Calculated properties

Compound; Space group; System; Functional; Remark; Result
β-silicon nitride; -; point defect Hf_{Si}, charge state -2, free-carrier scattering neglected, directionally averaged; PBEsol (partly with r2SCAN force constants) + T-matrix and Boltzmann transport; "the same calculation in r2SCAN missed its lab check on dopants that give free carriers; the defect's scattering is probably a little low; rough, as it's largely extrapolated to long waves; this method makes the pure crystal's conductivity far too high"; lattice thermal conductivity at 300 K (1e21 defects/cm³) 12.7 W/(m K)
COOH* dissociation into CO* and OH* on the Si/Ti-terminated Ti5Si3(0001) surface; -; -; r2SCAN+rVV10//rev-vdW-DF2; "the same calculation in rev-vdW-DF2 missed its lab check; run without spin, with rev-vdW-DF2's change with spin added; the program warned about an electronic state"; activation barrier from the adsorbed reactant 0.10 eV
rhenium cluster containing 6 atoms, supported on titanium(0001); -; adsorption only, no surface reaction; DFT (PBEsol); "the same calculation in r2SCAN+rVV10 missed its lab check; a larger cell may hold a lower, longer shape; the program warned about an electronic state; the slab's magnetism may be an artefact"; energy of the heaped or upright form less the flat-lying form 1.16 eV
the reaction HCOOH* → HCOO* + H* on Rh(211) precovered with 1.7 acac per nm²; -; 1.78 nm² cell, acac: acetylacetonate; harmonic transition-state theory on r2SCAN+rVV10//rev-vdW-DF2; "the same calculation in rev-vdW-DF2 missed its lab check on clean surfaces' barriers; the slab's lower magnetic state isn't used"; "log10 of the forward rate constant in s⁻¹ (200 °C) 11.2; log10 of the forward rate constant in s⁻¹ (300 °C) 11.5; log10 of the forward rate constant in s⁻¹ (400 °C) 11.7; log10 of the backward rate constant in s⁻¹ (300 °C, per site at unit coverages) 2.2"
ordered Mg0.5Zn0.5Se; P-4m2; point defect Cu_{Zn}, alloy with an ordered atomic arrangement; hybrid DFT (HSE06); "a charge may not be stable; this method missed its lab check"; highest stable charge 1 e
reaction Ru(chd)(CO)3* + O* → Ru(cyclo[CH2CHCHCHCHCH])(CO)3* + OH* on Ru(10-15) precovered with 5.9 O per nm²; -; 1.69 nm² cell, chd: 1,3-cyclohexadiene; rev-vdW-DF2; "this method missed its lab check on clean surfaces' barriers; the layer rearranges into a higher form than its reference, and a lower one may exist; the search may have missed a lower arrangement of the layer; it binds differently on the clean surface; the clean surface's cell may differ in width"; energy of the transition state less that on the clean surface, both relative to the gas 2.17 eV
clean RuAl(110); -; ordered monolayer of C6H6O (R-OH → RO* + ½ H2, R = phenyl), 3.99 molecules per square nanometre, with 2 in the computational cell; BEEF-vdW on rev-vdW-DF2 geometries; "not checked against measurements; r2SCAN+rVV10's magnetism here may be an artefact"; "reaction energy per molecule (from the uncoated surface and the gas, negative if favourable) -0.71 eV; work function of the uncoated surface 4.92 eV"
α-cristobalite SiO2(101) with 4.9 single silanols per nm²; -; "reaction O-SiH2(NEt2)* + H2O2 → O-SiH2(OOH)* + HNEt2 (co-reactant's ligand exchange; following O-H* + SiH2(NEt2)2 → O-SiH2(NEt2)* + HNEt2; the grafted Si is bonded to one O of the surface), 1.63 nm² cell"; transition-state theory on r2SCAN+rVV10; "this method missed its lab check on barriers; other bonds change too"; log10 of the rate constant of crossing the barrier in s⁻¹ (from the adsorbed state, 400 °C) 10.7